First-principles data

compound  case  method  remark  E_TS − E(separated reactants) [eV]  activation barrier from the adsorbed state [eV]  shift of the transition-state energy by the inhibitor, inhibited less uninhibited surface, each at its best site [eV]
bare TiN(100) slab  reaction MoO2Cl2 → MoO2Cl* + Cl* at a full inhibitor layer of iodoethane (bound by EtI → C2H5* + I*; 1.7 per nm²), less one molecule per cell,, 1.78 nm² supercell  r²SCAN+rVV10  not checked against measurements; an unconfirmed saddle; its electronic state is in doubt  -3.26  1.27  0.69